DFT results

Q: What does PBEsol on r2SCAN geometries give for one impact of a neutral 8 eV He atom on W(100) without adsorbates (incident along the normal, on a line that passes 0.70 Å from W at the top and 1.64 Å from W 1.5 Å below the top, slab at 0 K, at the moment of the greatest force on the projectile) (remark: not checked against measurements; one trajectory, not a mean)?
A: The potential energy (relative to the slab at rest and the projectile far away) is 5.65 eV.

Q: What does RPBE on r2SCAN geometries give for one impact of a neutral 25 eV Ar atom on (100)-oriented silicon with 13.5 × 10¹⁴ fluorine atoms/cm² added to its bare p(2×2) asymmetric-dimer surface (incident along the normal, on a line that passes 1.99 Å from F 0.9 Å above the top and 1.23 Å from F 0.2 Å below the top, slab at 0 K, at the moment of the greatest force on the projectile) (remark: not checked against measurements; one trajectory, not a mean)?
A: The potential energy (relative to the slab at rest and the projectile far away) is 6.54 eV.

Task: estimate the DFT (r2SCAN) result for one impact of a neutral 6.8 eV Xe atom on Pt(111) without adsorbates (incidence angle 30° from the surface normal, impact parameters 1.38 and 1.86 Å to two top-layer Pt atoms, slab at 0 K, at peak force on the projectile) (remark: not checked against measurements; one trajectory, not a mean).
Answer: potential energy (relative to the slab at rest and the projectile far away) 3.15 eV